DFT results

With vdW-DF-cx, we obtain for K2PdPoSe (space group Imm2) a density of 5.17 g/cm³ and an energy above competing phases of 35 meV/atom.
With r²SCAN, we obtain for Mo4ReSi3 (space group I4/mcm) a density of 9.63 g/cm³, an energy above competing phases of 18 meV/atom, a cohesive energy of 5.87 eV/atom and a states at Fermi level of 0.71 per eV per atom.
With r²SCAN, we obtain for Ca3InN (space group Pm-3m) a density of 3.46 g/cm³, an energy above competing phases of 52 meV/atom, a cohesive energy of 3.46 eV/atom and a states at Fermi level of 0.59 per eV per atom.
With r²SCAN, we obtain for Pt2Ga2Al (space group P-3m1) a density of 11.44 g/cm³, an energy above competing phases of 29 meV/atom, a cohesive energy of 4.92 eV/atom and a states at Fermi level of 0.18 per eV per atom.
Calculations on HoNb3O6 (space group P6322) with r²SCAN yield a density of 7.08 g/cm³ and an energy above competing phases of -25 meV/atom.
With r2SCAN+rVV10, we obtain for Rb11Bi5O12 (space group Cm) a density of 5.41 g/cm³, an energy above competing phases of 46 meV/atom and a cohesive energy of 3.44 eV/atom.
With r²SCAN, we obtain for Fe2GeN3 (space group Cmc21) a density of 5.53 g/cm³, an energy above competing phases of 51 meV/atom, a cohesive energy of 4.70 eV/atom and a states at Fermi level of 0.14 per eV per atom.
When NbN (NaCl type, Fm-3m) is measured, the cohesive energy is 7.405 eV per atom. When NbN (hexagonal) is measured, the density is 8.4 g/cm³. Calculations on WC-type NbN with r²SCAN yield a density of 8.17 g/cm³, an energy above competing phases of 6 meV/atom, a cohesive energy of 6.94 eV/atom and a states at Fermi level of 0.08 per eV per atom.